{"formula": "amorphous InGaZnO4 quenched at 3 K/ps", "case": "In atom (bonded to 6 O; 3.69 Å from the defect) at an O vacancy holding one H (charge -1; as H on metal; the missing O was bonded to 1 In, 1 Ga and 2 Zn; nearest metals Ga at 1.7 Å, Zn at 1.9 Å, In at 2.4 Å, Zn at 2.5 Å and Ga at 3.5 Å)", "xc": "r²SCAN", "remark": "such values missed their lab check, which had only other elements; a learned potential made the glass; it may ionize in a larger cell; metals trap two of the electrons, and in HSE06 such forms are almost never as stable as charge +1", "quadrupole coupling C_Q of ¹¹⁵In [MHz]": -150, "field-gradient asymmetry η": 0.44}